DFT results

When Bi₂Ge₂Se₅ (P3̄m1, #164) is calculated with r2SCAN, over all directions, the mean electron mass is 0.19 electron masses.
When Sr2Ga2O5 (Ima2) is calculated with r2SCAN+rVV10, the mean electron mass is 0.29 electron masses.
We ran r2SCAN, without spin-orbit coupling on AuSbSr₂ (Fm3̄m, #225) and found that its mean electron mass is 0.19 electron masses.
We ran HSE06 with spin-orbit coupling where it matters, over all directions on CaCd₃O₄ (Cmmm, #65) and found that its mean electron mass is 0.22 electron masses.
We ran HSE06 with spin-orbit coupling where it matters, over all directions on SrYSi4N7 (P63mc) and found that its mean electron mass is 0.49 electron masses.
When Ba8Ti3Nb4O24 (P3m1) is calculated with HSE06 with spin-orbit coupling where it matters, over all directions, the mean electron mass is 1.37 electron masses.
We ran r2SCAN, without spin-orbit coupling, over all directions on monoclinic Bi₂O₁₁Te₄ and found that its mean electron mass is 1.60 electron masses.
We ran HSE06 with spin-orbit coupling where it matters, over all directions on TlAsO3 (R-3) and found that its mean electron mass is 0.87 electron masses.
We ran HSE06 with spin-orbit coupling where it matters, over all directions on orthorhombic LaLuO₃ and found that its mean electron mass is 2.42 electron masses.
When O₇Pb₃Ti₂ (I4/mmm, #139) is calculated with HSE06 with spin-orbit coupling where it matters, over all directions, the mean electron mass is 0.71 electron masses.
When O₈Ti₃Zn₂ (P6₃mc, #186) is calculated with HSE06 with spin-orbit coupling where it matters, over all directions, the mean electron mass is 2.61 electron masses.
We ran r2SCAN meta-GGA on AgPtPS2 (Cmc21) and found that its mean electron mass is 0.32 electron masses.
When HfO₄Sn (Cmmm, #65) is calculated with HSE06 with spin-orbit coupling where it matters, the mean electron mass is 0.37 electron masses.
We ran r2SCAN+rVV10 on Ag2ZnAlF7 (Imma) and found that its mean electron mass is 0.54 electron masses.
We ran r2SCAN, without spin-orbit coupling, over all directions on Mg₂S₃Zn (Fdd2, #43) and found that its mean electron mass is 0.27 electron masses.
We ran HSE06 with spin-orbit coupling where it matters, over all directions on InO₉V₃ (C2/c, #15) and found that its mean electron mass is 4.19 electron masses.